Simulation summary

Compound	Space group	System	Method	Result
D022 Al3V	I4/mmm	tungsten on the aluminum site (site 2 of 2), with 16.7% tungsten	DFT-LDA	D(E) averaged from about 0.4 eV below to about 0.4 eV above EF 0.697 states/eV per atom
Ir2NiSi2	C2/m	-	r²SCAN	atomic volume 13 Å^3/atom
alpha-BiSeO3Cl	-	-	r2SCAN+D3(BJ)-ATM	computed max. energy gap near EF 3.921 eV; computed energy separation between the highest filled and lowest empty states 3.921 eV
Pt3Yb	Pm-3m	-	HSE	computed E_gap 0.0 eV